Simulation summary

When hexagonal ruthenium metal (Ru) (space group P6_3/mmc) (shear plane (10-11), shear direction [-12-10], remaining stresses zero) is calculated with DFT (PBEsol) (remark: past the first instability in r2SCAN), the shear force per unit deformed area at 14% shear strain is 24.1 GPa, the shear force per unit deformed area at 17.5% shear strain is 26.9 GPa, the shear force per unit deformed area at 18.8% shear strain is 27.2 GPa, the shear force per unit deformed area at 21% shear strain is 26.5 GPa and the shear force per unit deformed area at 24.5% shear strain is -4.73 GPa.

When tetragonal titania (TiO2) (space group I4_1/amd) (anatase, [010] shear on (001) under otherwise stress-free conditions) is calculated with RPBE (remark: past the first instability in r2SCAN), the shear force per unit deformed area at 21% shear strain is 4.98 GPa.

We ran DFT (PBEsol) on tetragonal tantalum trialuminide (TaAl3) (space group I4/mmm) (D0₂₂ structure, (001)[010] shear at a constant hydrostatic pressure of 8 GPa, other stresses relaxed, stress and strain measured from the pressurized state) and found that its shear force per unit deformed area at 1.4% shear strain is 1.82 GPa, its shear force per unit deformed area at 3.5% shear strain is 4.51 GPa, its shear force per unit deformed area at 7% shear strain is 8.78 GPa, its shear force per unit deformed area at 10.5% shear strain is 12.6 GPa, its shear force per unit deformed area at 14% shear strain is 15.9 GPa and its shear force per unit deformed area at 17.5% shear strain is 18.3 GPa.

We ran DFT (r2SCAN) on hexagonal zirconium (Zr) (space group P6_3/mmc) (shear plane (10-10), shear direction [-12-10], remaining stresses zero) and found that its shear force per unit deformed area at 8.8% shear strain is 3.04 GPa, its shear force per unit deformed area at 9.6% shear strain is 2.93 GPa, its shear force per unit deformed area at 10.5% shear strain is 2.65 GPa and its shear force per unit deformed area at 14% shear strain is 1.91 GPa.